When orthorhombic MgGeN2 (Pna21) is calculated with GIPAW in r2SCAN-L, on the structure from r2SCAN, the ²⁵Mg NMR shift is 62.4 ppm.